{"formula": "hexagonal Ti10Ge3As3", "sg": "#189", "xc": "r2SCAN", "principal component of the electric field gradient at the germanium site [×10²¹ V/m²]": 7.36, "ηQ(Ge)": 0.72, "abs(CQ) for Ge [MHz]": 34.9, "highest pure quadrupole resonance frequency of germanium [MHz]": 5.56, "principal component of the electric field gradient at the arsenic site [×10²¹ V/m²]": 6.79, "ηQ(As)": 0.80}
{"formula": "tetragonal Ba2Pd3AuSb4", "sg": "#115", "xc": "r2SCAN+rVV10", "density [g cm⁻³]": 8.63}
{"formula": "NaIn3F6", "sg": "Fm-3m", "xc": "r2SCAN shifted to the HSE06 gap", "direct-transition absorption onset at α = 10 × 10⁴ cm⁻¹ [eV]": 4.31, "direct absorption coefficient at 589 nm [per μm]": 0.00, "limiting efficiency of a 0.5-micrometre-thick solar cell based on the direct absorption spectrum [%]": 0.0}
{"formula": "monoclinic CaV2O4", "sg": "#11", "xc": "r2SCAN+U", "average Bader charge of Ca [e]": 1.60, "average Bader charge of V [e]": 1.90, "average Bader charge of O [e]": -1.35}
{"formula": "La9InSn2", "sg": "P4/mmm", "xc": "r2SCAN", "indium 5p occupation number per atom": 2.2, "indium 5p band centre (filled states only, Fermi level at zero) [eV]": -1.16, "tin 5s occupation number per atom": 1.3, "tin 5s band centre (filled states only, Fermi level at zero) [eV]": -7.10, "tin 5p occupation number per atom": 2.9, "tin 5p band centre (filled states only, Fermi level at zero) [eV]": -1.88}
{"formula": "monoclinic FePdTe4", "sg": "#10", "xc": "HSE06", "theoretical band gap [eV]": 0.0}
{"formula": "tetragonal Ba8Bi4H2O", "sg": "#139", "xc": "r2SCAN+rVV10", "Pugh's ductility index (B/G)": 1.59, "longitudinal elastic wave velocity (vl) [km s⁻¹]": 3.19, "transverse elastic wave velocity vt [km s⁻¹]": 1.86, "average speed of sound [km s⁻¹]": 2.07, "Debye characteristic temperature [K]": 188, "minimum lattice thermal conductivity [W m⁻¹ K⁻¹]": 0.36}
{"formula": "La3Al4Ge2", "sg": "C2/m", "xc": "r2SCAN", "Fermi-level density of states [per eV per atom]": 0.33}